ordered In0.6Al0.4As0.4Sb0.6 [#160]
functional: PET-MAD-S 1.6 (machine-learned potential)
remark: without LO-TO splitting
maximum zone-center phonon frequency (no LO-TO splitting): 359 1/cm

HfNbW2C3 [R3m], (11-20) surface, 6.3 Å film
functional: r2SCAN
average DOS within approximately ±0.2 eV of the Fermi level: 0.511 states/eV per atom